First-principles data

According to r2SCAN, C on O's site next to C on Si's site in α-quartz SiO2 in P3221 (charge +1, C1 symmetry, local vibrational mode: the 2nd highest of 3, shared by the defect's C and C) (remark: its lab check passed, but had no case like this) has a vibrational frequency in the harmonic approximation of 1470 1/cm and a harmonic frequency with both ¹²C atoms of the defect replaced by ¹³C of 1433 1/cm.
According to RPBE at r²SCAN's lattice, the point defect C_i in beta-gallium oxide (charge +4, Cs symmetry, local vibrational mode: the highest of 4 found about its light atoms, mainly a stretch of O-C) (remark: its lab check passed, but had no case like this; further local modes may be missing) has a vibrational frequency in the harmonic approximation of 1495 1/cm.
According to r²SCAN+rVV10, the band of the C-H stretch of CH2 bonded to C and N (the highest in wavenumber of 3 such; one mode per cell) at the reacting site after the step N-H* + Hf(NEtMe)4 → N-Hf(NEtMe)3* + HNEtMe on AlN(10-10) surface with each top-layer Al capped by one NH2 and each top-layer N by one H (0.9 nm² per periodic cell) (remark: noisy force constants; the product may have lower forms) has a vibrational frequency in the harmonic approximation of 3014 1/cm, a Morse-estimated fundamental ν01 of 2877 1/cm and a harmonic vibrational frequency upon H-to-D isotopic substitution of 2225 1/cm.
At the RPBE at r²SCAN's lattice level, the As_Si–H_i pair in 4H-silicon carbide (4H polytype, charge 0, Cs symmetry, local vibrational mode: the highest of 3) shows a vibrational frequency in the harmonic approximation of 1465 1/cm.